Q: What does rev-vdW-DF2 give for the band of the O-H stretch of hydrogen-bonded OH bonded to Si (the highest in wavenumber of 3 such; one mode per cell) at the reacting site after the step O-H* + SiMe2(NMe2)2 → O-SiMe(NMe2)2* + CH4 on amorphous SiO2 surface with 4.1 OH groups per nm² (1.5 nm² per periodic cell) (remark: not checked against measurements; one small patch, and a learned potential made the glass; the product may have lower forms)?
A: The infrared intensity I⊥ (per cell, field perpendicular to the surface plane) is 15 km/mol.

Q: What does rev-vdW-DF2 give for the band of the C-H stretch of CH3 bonded to O (mixed with the antisymmetric C-H stretch of CH3 bonded to O; one mode per cell) at the reacting site after the step N-H* + Hf(OMe)4 → N-Hf(OMe)3* + MeOH on β-Si3N4(0001) covered with NH2 (6.0 nm⁻²) and NH (6.0 nm⁻²) (1.5 nm² per periodic cell) (remark: not checked against measurements; the product may have lower forms)?
A: The infrared intensity I⊥ (per cell, field perpendicular to the surface plane) is 63 km/mol.

Q: What does PBEsol give for the band of the antisymmetric C-H stretch of CH3 bonded to Si (2 modes per cell) at the reacting site after the step SiH3CH3(g) → SiH2CH3* + H* (at two bonded surface atoms (bare Si and bare Si)) on otherwise H-saturated Si(110) surface (1.3 nm² per periodic cell) (remark: not checked against measurements; the product may have lower forms)?
A: The infrared intensity I⊥ (per cell, field perpendicular to the surface plane) is 0.8 km/mol.

Task: estimate the r2SCAN+rVV10 result for the band of the O-H stretch of hydrogen-bonded OH bonded to two Hf (one mode per cell) at the reacting site after the step O-H* + HfCl4 → O-HfCl3* + HCl on (-111) facet of monoclinic HfO2 hydroxylated to 2.3 terminal and 2.3 bridging OH sites per nm² (1.3 nm² per periodic cell) (remark: not checked against measurements; the product may have lower forms).
Answer: infrared intensity I⊥ (per cell, field perpendicular to the surface plane) 28 km/mol